First-principles data

At the optB86b-vdW level, intermetallic MgZr2ScRu2 [I4mm, no. 107] (remark: doubtful: it includes the strain energy of another functional's geometry) shows an E_mix (ref. MgSc3Ru2 and MgZr3Ru2, both P4/mmm) of -2.106 meV per atom.